Calculated properties

With LAK on r2SCAN geometries, we obtain for an O atom (of a hydroxyl; neighbours Zn at 2.07 Å (which has 5 O), In at 2.23 Å (6 O), In at 2.30 Å (6 O); H at 0.986 Å; 0.99 Å from the defect) at interstitial H (charge +1; as a hydroxyl; nearest metals In at 2.3 Å, Zn at 2.5 Å, In at 2.6 Å, Zn at 3.0 Å and In at 3.1 Å) in a-In–Ga–Zn–O with cation ratio In:Ga:Zn = 2:1:3 (remark: such values missed their lab check; a learned potential made the glass) a ¹⁷O C_Q of -5.03 MHz and a ηQ of 0.33.